[r²SCAN] hexagonal AlNTi2 [#194], substitutional cadmium impurity at the nitrogen site: QTAIM atomic charge q(Cd) = -1.02 e, local magnetic moment on Cd = 0 μB, relaxation volume = 25.6 Å3, shortest Cd-Ti interatomic distance = 2.43 Å, shortest Cd-N interatomic distance = 3.02 Å
[PBEsol on HSE06 geometries] α-Al2O3 [R-3c], N on O's site next to Si on Al's site, charge +1, spin 1/2, about C1 symmetry, nucleus: Si with 5 O at 1.77 to 1.91 Å and 1 N at 1.80 Å, part of the defect, 1.8 Å from the atom with the most spin: Voronoi spin population of the atom = -0.002 electrons
[HSE] monoclinic hafnium(IV) oxide, substitutional palladium impurity at the hafnium site, charge -3, spin 1/2, about C1 symmetry, nucleus: Hf with 7 O at 2.05 to 2.32 Å, 2.91 Å from the atom with the most spin: Voronoi spin population of the atom = -0.004 electrons, d contribution to the site's PAW-sphere spin magnetisation = -0.003 electrons
[GGA-PBEsol] Pd/Pd(111), single adatom at a B-type step (remark: the same calculation in r2SCAN+rVV10 missed its lab check on barriers; the program warned about an electronic state): terrace migration energy for hopping, upper terrace = 0.123 eV, hopping activation energy along the base of the step = 0.509 eV, step-edge crossing barrier for a downward hop, referenced to the adatom at the upper edge = 0.696 eV, Ehrlich–Schwöbel barrier via hopping (saddle-point energy at the step minus that on the terrace) = 0.586 eV, energy barrier for an adatom at the upper step edge to descend by exchange with a step-edge atom = 0.320 eV, saddle-point energy for step descent by exchange relative to the terrace-diffusion saddle point = 0.211 eV
[r²SCAN] polar Pca2₁ ZrO2 with cation-site fractions of 12.5% Sc and 6.25% W, stress-free, one quasi-random Zr26Sc4W2O64 cell, uniform polarization reversal through the tetragonal structure (remark: the same calculation in r2SCAN+rVV10 missed its lab check; real films switch at far lower fields): Ec,int from the path's maximum slope, forward direction = 6.8 MV/cm, intrinsic switching field from the maximum slope of the energy path, backward = 6.0 MV/cm
[rev-vdW-DF2] the reaction CH3CH(CH3)O* → CH3C(CH3)O* + H* on Si/Ti-terminated C54-TiSi2(131) (axes a < b < c) (remark: not checked against measurements): reaction energy with each species adsorbed separately = 0.44 eV
[GGA-PBEsol] β-phase Si3N4 (0001) surface with areal densities of 6.0 NH2/nm² and 6.0 NH/nm², band of the antisymmetric Hf-N stretch of NH2 bonded to Hf (mixed with the rock of NH2 bonded to Hf; one mode per cell) at the reacting site after the step N-Hf(NH2)(NEtMe)2* + NH3 → N-Hf(NH2)2(NEtMe)* + HNEtMe (earlier: Hf(NEtMe)4 binds at N-H and loses NEtMe as HNEtMe, then NH3 replaces the grafted group's NEtMe with NH2, releasing HNEtMe), 1.5 nm² cell (remark: not checked against measurements; the product may have lower forms; less sure, as it couples to atoms that were held; rough, from few k-points): in-plane infrared intensity Ix + Iy per cell = 72 km/mol
[r²SCAN] amorphous GaZnO_x (Ga/Zn = 2/1), O atom (bonded to 3 Ga; 2.80 Å from the defect) at interstitial H (charge -1; as a hydroxyl; nearest metals Ga at 2.2 Å, Ga at 2.2 Å, Zn at 2.4 Å, Ga at 2.9 Å and Ga at 3.1 Å) (remark: not checked against measurements; a learned potential made the glass; metals trap two of the electrons; without the cell's charged background, about 0.2 eV higher per unit of positive charge; with the core hole its sign may differ): initial-state chemical shift of the O 1s binding energy from its mean in the defect-free film = 0.33 eV, ΔEB(O 1s, initial state) with respect to the same site in the defect-free cell = -0.74 eV